harmonic transition-state theory on r²SCAN+rVV10//rev-vdW-DF2 gives the loss of one Br atom from adsorbed MoO₂Br₂ to the Mo(110) surface, leaving MoO₂Br* and Br*, at a bromine precoverage of 5.3 atoms per nm² (surface cell area 1.12 nm²) (remark: the same calculation in rev-vdW-DF2 missed its lab check on clean surfaces' barriers; the barrier may be too high, as the path starts above the reactants' lowest state; the layer rearranges into a higher form than its reference, and a lower one may exist; may be too fast, as any rise to the separated fragments isn't counted) a log10 of the reactive sticking coefficient at 300 °C, neglecting site blocking by the layer of 0.0.
harmonic transition-state theory on RPBE//rev-vdW-DF2 predicts that the reaction Ru(C6H6)(chd)* → Ru(cyclo[CCHCHCHCHCH])(chd)* + H* on Ru(0001) precovered with 10.1 H per nm² (1.59 nm² cell, chd: 1,3-cyclohexadiene) (remark: the search may have missed a lower arrangement of the layer; any barrier to entering the layer is left out; may be too fast, as any rise to the separated fragments isn't counted) has a log10 of the reactive sticking coefficient at 300 °C, neglecting site blocking by the layer of -12.7.